Simulation summary

[r2SCAN and r2SCAN+rVV10] AgGaSeTe (Cc): electronic dielectric constant = 8.90, ionic part of the relative permittivity = 2.49, refr. index = 2.98, optical anisotropy Δn = 0.030, optical reflectivity at photon energies below E_g = 0.248, electronic dipole polarizability = 18.8 Å³ per formula unit
[r2SCAN+rVV10] α-BrNZr: average vibrational frequency of the zirconium atoms = 213 1/cm, average vibrational frequency of the nitrogen atoms = 538 1/cm, average vibrational frequency of the bromine atoms = 110 1/cm